Simulation summary

Within MS1, hexagonal Ta$_2$CN (space group #187) is found to have a density of states within about 0.2 eV of the Fermi level of 0.495 states/eV per atom.

a tetragonal intermetallic Hf$_3$Ru$_2$Pd(1 1 0) slab (space group #123) (slab thickness = 9.0 Å) was studied in PET-OMAD-S (machine-learned potential), where its surface energy equals 1.84 J/m².